At the rev-vdW-DF2 level, Ge2SbBiO5 (P3m1) shows a crystal density of 6.598 g cm⁻³, an average nearest-neighbor distance of 2.147 Å, a unit-cell edge length a of 3.354 Å, a c-axis lattice parameter of 14.37 Å and an average of the 3 shortest interatomic distances from the Bi site of 2.595 Å. At the HSE06 hybrid DFT level, Pb2BiVO6 (P4/mmm) (at 3 GPa) (remark: not the ground state) shows a maximum site-projected spin moment of 0.771 μB. At the DFT-LDA level, ordered Hf₀.₇₅Zr₀.₂₅O₂ (No. 115) (+1.6% (110) biaxial strain) shows a (110) out-of-plane strain of -0.675 %. According to DFT-LDA, GeN₂OSi (No. 9) has a theoretical bandgap of 4.01 eV.